Computed values

## Hg2ZnTe3 (space group P1), substitutional Bi on the Te site (site 3 of 6), substitution level 1/12
r²SCAN results
substitution energy: 1.5 eV

## HfW (space group Cmmm), (100) surface, 8.3 Å film
LDA results
remark: doubtful: it includes the strain energy of another functional's geometry
surface energy: 2.6 J/m²